DFT results

When SrO in the rock-salt structure with Mg occupying 4 of the 16 Sr sites in the cell (one quasi-random cell, stress-free, space group P1, pseudocubic axes a ≤ b ≤ c) is calculated with PBEsol on r2SCAN+rVV10 geometries (remark: not checked against measurements), the mean Born effective charge of Mg along a is 2.04 e, the mean Born effective charge of Mg along b is 2.09 e, the mean Born effective charge of Mg along c is 2.01 e, the mean Born effective charge of Sr along a is 2.48 e, the mean Born effective charge of Sr along b is 2.42 e and the mean Born effective charge of Sr along c is 2.42 e.

We ran PBEsol on r2SCAN+rVV10 geometries on NaCl-type MgO supercell (16 f.u.) with 2 Al substituting for Mg and 2 N substituting for O (lowest arrangement found, stress-free, space group Fmmm, pseudocubic axes a ≤ b ≤ c) (remark: not checked against measurements) and found that its mean Born effective charge of Mg along a is 1.97 e, its mean Born effective charge of Mg along b is 1.97 e, its mean Born effective charge of Mg along c is 1.98 e, its mean Born effective charge of Al along a is 2.85 e, its mean Born effective charge of Al along b is 2.85 e and its mean Born effective charge of Al along c is 2.71 e.